Simulation summary

Task: estimate the PBEsol result for Ba₂Ag₂Cu₂Se₃S (space group Cm) (remark: doubtful: the cell and its end members may not have kept one structure).
Answer: alloy formation enthalpy from the Cmme parent compounds BaAgCuSe₂ and BaAgCuS₂ -2.039 meV/atom